HISS run on an O vacancy near the interface of HfO2 on Ge(001), 1.2 Å into the amorphous HfO2 from interface 1, the upper (001) face of Ge against HfO2, total charge +1, reaction: H in the O vacancy → the vacancy + H on a nearby anion (remark: one path at one site in one model; not checked against measurements) finished: ΔE‡ (forward) = 0.42 eV
PBEsol on HSE06 geometries run on o-hafnia (Pca21), complex formed by a Ti atom occupying a Hf lattice site and a vacant O site, charge -2, spin 1, on the O site with 4 Hf at a mean 2.18 Å, about C1 symmetry, nucleus: Hf with 7 O at 2.05 to 2.23 Å, 3.5 Å from the atom with the most spin (remark: the electron may be partly the host's own) finished: net unpaired spin inside the atomic Voronoi polyhedron = 0.009 electrons
BEEF-vdW on rescaled rev-vdW-DF2 geometries run on palladium replacing one molybdenum atom 4.6 Å below the tetragonal MoSi2(110) surface terminated by molybdenum and silicon (remark: the same calculation in rev-vdW-DF2 missed its lab check on pure metals) finished: E_f(Pd_Mo) with respect to solid Pd and Mo = 2.21 eV
r²SCAN run on trigonal Ni2Al3 (P-3m1), unsupported 0.76-nm-thick nanosheet with (10-10) faces, made, 7-atomic-layer slab, Al termination on both surfaces, 300 K, current ∥ [1-210] (remark: not checked against measurements) finished: ballistic conductance per unit width for a Fermi level shift of -0.2 eV = 3.82 G₀/nm, ballistic conductance per unit width for a Fermi level shift of -0.1 eV = 3.80 G₀/nm, ballistic conductance per unit width for a Fermi level shift of +0.1 eV = 4.24 G₀/nm, ballistic conductance per unit width for a Fermi level shift of +0.2 eV = 4.94 G₀/nm
r2SCAN ΔSCF on r2SCAN+rVV10 geometries run on amorphous Ta2O5 with 4.7 OH per nm², C atom (in C5H16NSi, which has no bond to the surface; bonded to 3 H and N; C-N 1.48 Å) of reacted SiMe3(NMe2) (turned into C5H16NSi (with H from the slab, with no bond to the surface)), coverage 0.79 per nm² (remark: not checked against measurements; one small patch, and a learned potential made the glass; the surface is metastable, as it has a lower form; other products may be lower) finished: C 1s core-level shift (CLS) from the C site with 3 H and one N as nearest neighbors in an isolated DMATMS molecule = 0.80 eV, C 1s XPS binding energy shift due to initial-state effects, relative to C attached to 3 H and N in N-(trimethylsilyl)dimethylamine (TMSDMA) vapor = 1.64 eV, final-state term of ΔE_B(C 1s) relative to C bonded to 3 H and N in gaseous (CH3)3SiN(CH3)2 = -0.84 eV
HISS run on monoclinic ZrO2 (P21/c), vanadium (V, which isn't a vacancy) on Zr's site, net spin 1 μB at charge 0 and 2 μB at charge -1 finished: configuration coordinate displacement ΔQ for the 0/-1 transition = 2.91 amu^½ Å, maximum atomic displacement between charge states 0 and -1 = 0.22 angstrom
LC-ωPBE-D3(BJ)/SMD//B3LYP-D4 run on aqueous-phase scission of the gallium–arsenic bond in Ga(OH)2(H2O)-AsH2 (a molecular model for GaAs) by HF, no additional explicit waters, 1 M etchant, path with the incoming group binding the metal first (remark: this method missed its lab check; the change with temperature is unreliable; the metal has fewer neighbors than in many solids, so may react far more easily than its film; the metal may hold too few waters; ωB97M-V's barriers on metals are below measured ones) finished: log10 of the reaction rate per bond in 1/s from the Eyring equation at 80 °C with 1 M etchant = 2.1
PBEsol on HSE06 geometries run on zircon-type hafnium orthosilicate, complex formed by a Ti atom occupying a Hf lattice site and interstitial H, charge state 0, total spin 1/2, approximate point group C1 finished: total hydrogen spin population = 0.01 electrons, total hafnium spin population = 0.01 electrons, total oxygen spin population = 0.08 electrons, total silicon spin population = 0.01 electrons, total titanium spin population = 0.89 electrons
DD-r2SCAN run on zinc-blende aluminum arsenide, vacant Al site, M_tot = 1 μ_B at q = -2, M_tot = 0 μ_B at q = -3 (remark: such barriers missed their lab check, and real ones can be far lower) finished: electron capture barrier E_b (classical, CCD, initial charge state q = -2) = 0.16 eV, Marcus barrier for electron capture in charge state -2 = 0.20 eV, nonradiative hole capture barrier in the Marcus approximation, charge state -3 before capture = 1.04 eV
r2SCAN+rVV10 run on OH-terminated α-cristobalite SiO2(101) with 4.9 OH nm⁻² as single silanols, reaction O-Ti(OEt)3* + H2O → O-Ti(OH)(OEt)2* + EtOH (co-reactant's ligand exchange; following O-H* + Ti(OEt)4 → O-Ti(OEt)3* + EtOH; the grafted Ti is bonded to one O of the surface), 1.63 nm² supercell finished: top of the slab's occupied states referenced to vacuum before the step = -6.82 eV, vacuum-aligned lowest empty level of the slab before the surface reaction = -2.28 eV, change in the slab's outward dipole per supercell on going from the initial surface to the saddle point = -0.06 e Å
DD-r2SCAN run on cubic zinc telluride (F-43m), Sn atom occupying a Zn lattice site, charge-state-specific ground-state geometry (remark: not checked against measurements) finished: one third of the trace of the isotropic elastic dipole tensor, Tr(P)/3, in the +2 charge state with the Fermi energy at the valence-band edge (positive if the defect expands the lattice) = 8.1 eV
GGA-PBEsol run on cubic aluminum (Fm-3m), Ta randomly substituted for Al, defect-to-lattice-site ratio 12.0:100 finished: D_calc = 4.67 g/cc, volume change relative to the perfect crystal with the same number of lattice sites (uncertainty at least 0.5 percentage points) = -0.2 %